Sr3P14 [P21/c], temperature: 600, bands: hse06, doping: 19 | Boltzmann transport at a constant relaxation time (r²SCAN's bands fitted to HSE06's, with spin-orbit coupling) | n-type Seebeck coefficient S (10¹⁹ cm⁻³, 600 K, CRTA): -506 μV K⁻¹ | transport effective mass at an electron density of 10¹⁹ cm⁻³ and 600 K: 1.18 m_e | n-type complexity factor Nv*K* at 600 K and n = 10¹⁹ cm⁻³: 3.2 | maximum n-type power factor at 600 K (τ = 10 fs): 33.0 μW/(cm K²) | (S²σ)_max for electron doping along the highest-PF axis (CRTA, τ = 10 fs, T = 600 K): 63.1 μW/(cm K²) | ratio of the maximum n-type power factor along the best axis to the worst-axis power factor at the same carrier concentration and 600 K: 5.2
Rb2Zn2O3 [P21/c, no. 14] | r²SCAN, of the electrons alone, at long wavelengths | double refraction: 0.021 | refractive index (RI): 1.940